Crystal; Symmetry; Case; Theory; Remark; γ_surf [J/m2]
Br₃GeIn; R3̄; (101̄0) face, 8.4 Å film; optB88-vdW; doubtful: it includes the strain energy of another functional's geometry; 0.19
Ni₃Pd₂; R3̄m; (101̄1) face, 6.8 Å film; vdW-DF2; doubtful: it includes the strain energy of another functional's geometry; 1.16
AuCaIn₂; Cmcm; (010) face, 10.8 Å film; HSE06; doubtful: it includes the strain energy of another functional's geometry; 0.68
Br₂Cl₂CuRb₂; Cmce; (001) face, 10.7 Å film; LDA+U; doubtful: it includes the strain energy of another functional's geometry; 0.20
O₂RbSc; I4̄2d; (110) face, 6.3 Å film; r²SCAN; -; 1.06
GeMn₆V₅; Cmmm; (010) face, 12.0 Å film; r²SCAN; doubtful; 2.33
GaAl4As5; I-4m2; (100) surface, 8.0 Å film; PBEsol; -; 0.78
perovskite yttrium scandate; -; (001) face, 10.8 Å film; TM; doubtful: it includes the strain energy of another functional's geometry; 1.63
Al₂IrLa; Cmcm; (001) face, 3.7 Å film; PBEsol; -; 1.57
HfNi2B2; I4/mmm; (100) surface, 5.1 Å film; HSE06; doubtful: it includes the strain energy of another functional's geometry; 3.20
CaCuIn₂; Cmcm; (010) face, 16.0 Å film; BLYP; doubtful: it includes the strain energy of another functional's geometry; 0.33
ordered Ga₀.₅Al₀.₅Bi; I4̄2d; (110) face, 4.5 Å film; PET-OMat-S (machine-learned potential); -; 0.30